Computed values

Task: estimate the rVV10 result for C6H8B2Te4 in P-1 (at 2 GPa).
Answer: electron effective mass m* 0.68 m_e

Task: estimate the BEEF-vdW result for KNaPH in No. 156 (uniaxial [11-20] strain of +3%, laterally clamped).
Answer: electron effective mass m* 0.25 m_e

Q: What does WC give for wurtzite MgSe in P63mc?
A: The electron effective mass m* is 0.18 m_e.

Task: estimate the PBEsol result for YGe3O6H3 in No. 160 (keeping the ScGe3O6H3 lattice).
Answer: electron effective mass m* 0.74 m_e

Q: What does vdW-DF give for scheelite strontium tungsten oxide in No. 88?
A: The electron effective mass m* is 2.60 m_e.

Q: What does PBEsol give for spinel ZnGa2O4 in Fd-3m (+1.6% uniaxial strain along [001])?
A: The electron effective mass m* is 0.24 m_e.

Task: estimate the HSE06 result for MgAg2SiTe4 in I-42m (-1.5% uniaxial strain along [110], other dimensions held).
Answer: electron effective mass m* 0.16 m_e

Task: estimate the HLE17 result for Cs3TaO4 in No. 44.
Answer: electron effective mass m* 0.59 m_e

Q: What does HSE06 give for caesium cyanide in No. 160?
A: The electron effective mass m* is 0.69 m_e.

Task: estimate the HSE06 result for CuAgSbO3 in No. 7.
Answer: electron effective mass m* 1.99 m_e

Task: estimate the MS2 result for Cd6S2SeTe3 in No. 8 (+2% biaxial strain in (001), no Poisson relaxation).
Answer: electron effective mass m* 0.09 m_e

Task: estimate the r2SCAN result for BaCF in C2/m (+3% shear strain between [100] and [010]).
Answer: electron effective mass m* 0.88 m_e

Q: What does rVV10 give for C14H14N4O4 in No. 2 ((100) biaxial strain, ε = +3%) (remark: doubtful)?
A: The electron effective mass m* is 5.35 m_e.

Task: estimate the PBEsol result for B3 beryllium monosulfide (+2% biaxial strain in (001), no Poisson relaxation).
Answer: electron effective mass m* 0.37 m_e

Task: estimate the PBEsol result for Be2BO3H in R-3c (-1.5% biaxial strain in the (0001) plane).
Answer: electron effective mass m* 1.42 m_e

Q: What does HSE06 give for NaAu3HfTe4 in P-43m (+3.6% biaxial strain in the (001) plane)?
A: The electron effective mass m* is 0.17 m_e.

Task: estimate the LDA result for CaPtO3 in No. 63 (+0.75% [100]/[010] shear strain) (remark: doubtful: the differences between the cells may be largely numerical noise or rounding).
Answer: electron effective mass m* 1.04 m_e

Task: estimate the r²SCAN+D4 result for C9H11ClN2O in No. 2 (at a pressure of 1 GPa) (remark: doubtful).
Answer: electron effective mass m* 4.97 m_e

Task: estimate the TASK result for AuAlGeSe4 in No. 82.
Answer: electron effective mass m* 0.21 m_e

Task: estimate the PBEsol result for Ag2HfSeO6 in No. 225 (remark: doubtful).
Answer: electron effective mass m* 0.48 m_e

Task: estimate the WC result for Li5PTe in No. 123.
Answer: electron effective mass m* 0.43 m_e

Task: estimate the r2SCAN result for dilithium oxide in No. 62 (at a pressure of 16 GPa).
Answer: electron effective mass m* 1.01 m_e

Task: estimate the SOGGA11 result for InAl4P4As in No. 44 (remark: doubtful).
Answer: electron effective mass m* 0.34 m_e

Task: estimate the rev-vdW-DF2 result for Al4SeS3 in No. 8 (remark: doubtful).
Answer: electron effective mass m* 0.45 m_e